Simulation summary

We ran vdW-DF2 on the AuPt2La2(100) surface (P4/mbm, No. 127) (t_film = 11.5 Å) and found that its work function is 3.61 eV. We ran DFT-HSE06 on the MoWTaSi6(110) surface (I4mm, No. 107) (t_film = 6.8 Å) and found that its work function is 4.19 eV. When the Ni2Pd(10-10) surface (P-3m1, No. 164) (t_film = 9.0 Å) is calculated with DFT-r2SCAN, the work function is 4.65 eV. We ran mBEEF on the (110) surface of Sc2HfIn (P4/mmm) (4.6 Å film) and found that its work function is 3.73 eV. We ran DFT (LDA) on the CrB-type vanadium monoboride(100) surface (t_film = 9.0 Å) and found that its work function is 4.39 eV. We ran DFT-r2SCAN on the AgPt2Mg6(10-11) surface (P-3m1, No. 164) (t_film = 7.2 Å) and found that its work function is 3.50 eV. We ran DFT-HSE06 on the In2IrLa(001) surface (Cmcm, No. 63) (t_film = 16.3 Å) and found that its work function is 3.81 eV. When a (110) slab of GaN (gallium nitride) (thickness ≈ 8 Å, In substituted for the outermost Ga) is calculated with PBEsol+SOC (remark: doubtful), the work function is 3.87 eV. We ran DFT-HSE06 on the CrCoP2(001) surface (P21/m, No. 11) (t_film = 11.6 Å) (remark: doubtful: the cells may be in different spin or electronic states, so their differences needn't come from the stated change) and found that its work function is 5.49 eV. We ran DFT (LDA) on the NiPt3(110) surface (Pmmm, No. 47) (t_film = 6.6 Å) and found that its work function is 5.77 eV. When the SnAlMg4(101) surface (P4/mmm, No. 123) (t_film = 3.9 Å) is calculated with DFT-PBEsol, the work function is 3.72 eV. When the (001) surface of Fe2PdNi6 (C2/m) (21.4 Å film) is calculated with DFT-r2SCAN, the work function is 4.41 eV. When the RhLaAsO(100) surface (P4/nmm, No. 129) (t_film = 4.1 Å) is calculated with DFT (LDA), the work function is 4.52 eV. We ran HSE12s+SOC on the RhNb(101) surface (P4/mmm, No. 123) (t_film = 6.8 Å) and found that its work function is 4.55 eV. When the (11-20) face of GeC (germanium carbide) (P-6m2, No. 187) (t_film = 6.4 Å) is calculated with r²SCAN+D3(BJ), the work function is 4.79 eV. When the Sn3Ni3Au(010) surface (Cm, No. 8) (t_film = 4.0 Å) is calculated with r²SCAN+rVV10, the work function is 4.65 eV. When the Au2NiLa(001) surface (Cmcm, No. 63) (t_film = 15.0 Å) is calculated with vdW-DF-C09, the work function is 4.04 eV. We ran HSEsol+SOC on the W3HfC4(010) surface (C2/m, No. 12) (t_film = 6.2 Å) and found that its work function is 4.22 eV. We ran r²SCAN+rVV10 on the Sn7Au2Ni4(100) surface (C2/m, No. 12) (t_film = 6.6 Å) and found that its work function is 4.69 eV. When the Au2Pd5V(100) surface (I4/mmm, No. 139) (t_film = 5.9 Å) is calculated with DFT-PBEsol, the work function is 5.04 eV. We ran optB88-vdW on the SnPtRuSc(100) surface (I-4m2, No. 119) (t_film = 6.4 Å) and found that its work function is 4.29 eV. We ran v2-sregTM on the AlMo2(10-11) surface (P-3m1, No. 164) (t_film = 11.0 Å) and found that its work function is 3.96 eV. We ran DFT-PBEsol on the (001) surface of Mn4GeS8 (F-43m) (9.3 Å film) and found that its work function is 4.98 eV. When the W2VGeSi5(100) surface (Fmm2, No. 42) (t_film = 6.8 Å) is calculated with HISS (remark: doubtful), the work function is 4.13 eV.